Simulation summary

We ran PBEsol on rescaled r2SCAN geometries on the H-O pair (interstitial H and interstitial O) in copper (#225) (supercell: 108 sites, separation: 2.64 Å, shared host neighbors: 2, Cu neighbors: 6 for H, 6 for O) (remark: not checked against measurements) and found that its binding energy (positive for attraction) is 0.027 eV.